DFT results

## polar orthorhombic (Pca21) Hf0.5Zr0.5O2 with Y on 6.25% of the cation sites and compensating vacancies on 1.56% of the O sites, (001) film at -3% biaxial strain, one quasi-random Hf15Zr15Y2O63 cell, uniform polarization reversal through the tetragonal structure
DFT (PBEsol) results
remark: the same calculation in r2SCAN+rVV10 missed its lab check; real films switch at far lower fields
intrinsic coercive field from the maximum slope of the switching path, forward: 10.1 MV/cm
Ec,int from the path's maximum slope, backward direction: 7.7 MV/cm

## wurtzite ZnO with Mg on 50% of the cation sites, (0001) film at +3% biaxial strain, one quasi-random Zn24Mg24O48 cell, uniform polarization reversal through the layered hexagonal structure
DFT (LDA) results
remark: the same calculation in r2SCAN+rVV10 missed its lab check; real films switch at far lower fields
intrinsic coercive field from the maximum slope of the switching path, forward: 5.0 MV/cm
Ec,int from the path's maximum slope, backward direction: 5.1 MV/cm

## polar orthorhombic (Pca21) Hf0.5Zr0.5O2 with Gd on 6.25% of the cation sites and compensating vacancies on 1.56% of the O sites, (111) film at -3% biaxial strain, one quasi-random Hf15Zr15Gd2O63 cell, uniform polarization reversal with the polar and spacer layers swapping roles
DFT (LDA) results
remark: the same calculation in r2SCAN+rVV10 missed its lab check; real films switch at far lower fields
intrinsic coercive field from the maximum slope of the switching path, forward: 9.8 MV/cm
Ec,int from the path's maximum slope, backward direction: 7.1 MV/cm

## wurtzite AlN with 33.3% Yb on the cation sublattice, fully relaxed, one Al32Yb16N48 SQS, uniform switching through the layered hexagonal (P6_3/mmc) structure
DFT (PBEsol) results
remark: the same calculation in r2SCAN+rVV10 missed its lab check; real films switch at far lower fields
intrinsic coercive field from the maximum slope of the switching path, forward: 16.6 MV/cm
Ec,int from the path's maximum slope, backward direction: 16.7 MV/cm

## polar orthorhombic (Pca21) HfO2 with Si on 3.12% of the cation sites, stress-free, one quasi-random Hf31SiO64 cell, uniform polarization reversal with the polar and spacer layers swapping roles
DFT (PBEsol) results
remark: the same calculation in r2SCAN+rVV10 missed its lab check; another path to the same state is lower; real films switch at far lower fields
intrinsic coercive field from the maximum slope of the switching path, forward: 13.0 MV/cm
Ec,int from the path's maximum slope, backward direction: 13.0 MV/cm

## ZrO2:Ba (Pca2₁, 3.12% cation-site substitution, 1.56% of O sites vacant for charge balance), (111)-oriented film at -2% epitaxial strain, biaxial, one Zr31BaO63 special quasirandom structure, uniform switching through the Pbcm phase, oxygen ions passing through the cation planes
DFT (PBEsol) results
remark: the same calculation in r2SCAN+rVV10 missed its lab check; real films switch at far lower fields
intrinsic coercive field from the maximum slope of the switching path, forward: 14.2 MV/cm
Ec,int from the path's maximum slope, backward direction: 16.7 MV/cm

## orthorhombic Pca2_1 HfO2 with Gd and Sc on 3.12% and 3.12% of the cation sites and compensating V_O on 1.56% of the O sites, zero stress, single Hf30GdScO63 SQS, homogeneous polarization switching via the tetragonal phase
DFT (PBEsol) results
remark: the same calculation in r2SCAN+rVV10 missed its lab check; real films switch at far lower fields
intrinsic coercive field from the maximum slope of the switching path, forward: 15.0 MV/cm
Ec,int from the path's maximum slope, backward direction: 13.6 MV/cm

## ZrO2:Mg (Pca2₁, 3.12% cation-site substitution, 1.56% of O sites vacant for charge balance), biaxially strained (-1%) (111) film, single Zr31MgO63 SQS, coherent polarization reversal through the tetragonal structure
r2SCAN+rVV10 results
remark: this method missed its lab check; real films switch at far lower fields
intrinsic coercive field from the maximum slope of the switching path, forward: 8.8 MV/cm
Ec,int from the path's maximum slope, backward direction: 6.8 MV/cm

## layer-doped Pca21 ZrO2 (Y cation fraction 6.25%, adjacent cation planes parallel to the ab plane filled in succession, charge compensated by vacancies on 1.56% of the O sublattice), stress-free conditions, Zr30Y2O63 computational cell, concerted polarization reversal of the whole cell via the tetragonal state
DFT (PBEsol) results
remark: the same calculation in r2SCAN+rVV10 missed its lab check; real films switch at far lower fields
intrinsic coercive field from the maximum slope of the switching path, forward: 5.0 MV/cm
Ec,int from the path's maximum slope, backward direction: 5.1 MV/cm

## polar orthorhombic (Pca21) ZrO2 with La on 3.12% of the cation sites and Nb on 3.12% of the cation sites, stress-free, one quasi-random Zr30LaNbO64 cell, uniform polarization reversal through the tetragonal structure
DFT (PBEsol) results
remark: the same calculation in r2SCAN+rVV10 missed its lab check; real films switch at far lower fields
intrinsic coercive field from the maximum slope of the switching path, forward: 9.8 MV/cm
Ec,int from the path's maximum slope, backward direction: 9.5 MV/cm

## wurtzite Ga0.75Sc0.25N with 16.7% Lu on the cation sublattice, fully relaxed, one Ga28Sc12Lu8N48 SQS, uniform switching through the layered hexagonal (P6_3/mmc) structure
DFT (PBEsol) results
remark: the same calculation in r2SCAN+rVV10 missed its lab check; real films switch at far lower fields
intrinsic coercive field from the maximum slope of the switching path, forward: 13.1 MV/cm
Ec,int from the path's maximum slope, backward direction: 13.6 MV/cm

## polar orthorhombic (Pca21) Hf0.5Zr0.5O2 with Ca on 3.12% of the cation sites and compensating vacancies on 1.56% of the O sites, (001) film at -2% biaxial strain, one quasi-random Zr16Hf15CaO63 cell, uniform polarization reversal with oxygen crossing the cation planes, through Pbcm
DFT (PBEsol) results
remark: the same calculation in r2SCAN+rVV10 missed its lab check; real films switch at far lower fields
intrinsic coercive field from the maximum slope of the switching path, forward: 19.5 MV/cm
Ec,int from the path's maximum slope, backward direction: 20.3 MV/cm